{"formula": "pristine TiN(100)", "case": "reaction TiCl4 → TiCl3* + Cl* at a full inhibitor layer of acetylacetone (enol) (bound by Hacac → C5H7O2* + ½ H2; 3.4 per nm²), less one molecule per cell,, 1.78 nm² periodic slab model", "xc": "rev-vdW-DF2//r²SCAN+rVV10", "remark": "not checked against measurements", "reaction energy (from the separated reactants to the adsorbed products) [eV]": -2.83}
{"formula": "the reaction cyclo[C(CH2)CHCHCHCH]* → cyclo[C(CH2)CCHCHCH]* + H* on Al/Sc-terminated Al3Sc(111)", "xc": "RPBE//rev-vdW-DF2", "remark": "not checked against measurements", "reaction energy (each species adsorbed separately) [eV]": 0.25}
{"formula": "silicon-rich amorphous SiN:H containing 13 at.% hydrogen (modeled as Si52N56H16)", "case": "reaction Si-H + HF → Si-F + H2 of one molecule with one Si-H bond, at one 1.48 Å bond picked as typical, with the attacked Si bonded to 1 H, 2 N and 1 Si, and the leaving H to 1 Si", "xc": "r²SCAN+rVV10", "remark": "this method missed its lab check on reaction energies; the glass is a bond-switching model", "reaction energy (from the free gas and the empty glass, with the by-product removed to the gas, negative if favourable) [eV]": -1.35}
{"formula": "I scission step SiIOC(CH3)(CHC(CH3)(O))* → SiOC(CH3)(CHC(CH3)(O))* + I* on the Si termination of NiSi2(111)", "xc": "RPBE//rev-vdW-DF2", "remark": "not checked against measurements", "reaction energy (each species adsorbed separately) [eV]": -0.11}